DFT results

crystal; symmetry; system; theory; remark; formation energy [eV]
BiSb3Se3Te3; Cm; neutral Sb vacancy (site 1 of 3), 30-atom cell, from the pure elements; PBE+D3(BJ); -; 2.1
CuPt-ordered GaP0.5As0.5; #160; neutral Ga self-interstitial (Ga(i)), 28-atom supercell, elemental reference states; PW91; doubtful: it includes the strain energy of another functional's geometry; 3.2
Bi3V3N8; Pm; neutral Bi vacancy (site 3 of 3), 28-atom cell, from the pure elements; PBE; doubtful; 3.8
B20 rhodium monogermanide; -; neutral Ge vacancy (VGe), supercell size: 32 atoms, chemical potential limit: Rh-rich; PBEsol; -; 0.8
Ru3Pt; Imm2; neutral Pt vacancy, 36-atom cell, Ru-rich; PBEsol; -; 2.5
WMoS3Te; #156; neutral S-on-Mo antisite defect (SMo), 24-atom supercell, elemental reference states; PBE; doubtful: it includes the strain energy of another functional's geometry; 6.4
magnesium lead oxide (MgPbO2); #99; neutral Mg vacancy (VMg) (site 1 of 3), 24-atom supercell, elemental reference states; TPSS; doubtful: it includes the strain energy of another functional's geometry; 6.9
indium gallium aluminum arsenide (In2GaAlAs4); #160; neutral Ga-on-As antisite defect (GaAs) (next to 1 Al and 3 In), 32-atom supercell, elemental reference states; LDA; doubtful; 1.7
titanium cobalt nickel silicide (Ti3CoNi4Si4); #6; neutral Ni vacancy (VNi) (site 2 of 4), 24-atom supercell, elemental reference states; MACE-MPA-0 (machine-learned potential); -; 2.2
PbSb2O6-type SrSb2O6; P-31m; neutral Sr interstitial, 27-atom cell, from the pure elements; MACE-MPA-0+D3(BJ) (machine-learned potential); -; -0.4
AlB3N4; Pm; neutral B vacancy (site 1 of 3), 32-atom cell, from the pure elements; vdW-DF-C09; doubtful: it includes the strain energy of another functional's geometry; 7.4
HfZrGeTiO8; #82; neutral Ge vacancy (VGe), 60-atom supercell, elemental reference states; PBEsol; -; 11.5
rock salt scandium(III) nitride; -; neutral N vacancy (VN), supercell size: 32 atoms, chemical potential limit: Sc-rich; PET-OMAD-S (machine-learned potential); -; -0.3
ordered Ta0.75Nb0.25; #225; neutral Ta-on-Nb antisite defect (TaNb), supercell size: 32 atoms, chemical potential limit: Ta-rich; PBEsol; -; 0.0
In6PAs4Sb; #6; neutral In-on-As antisite defect (InAs) (site 4 of 4), 24-atom supercell, elemental reference states; PBE; doubtful; 1.7
rubidium copper sulfide (RbCu4S3); #123; neutral Cu vacancy (VCu), 32-atom supercell, elemental reference states; LDA; doubtful: it includes the strain energy of another functional's geometry; 0.6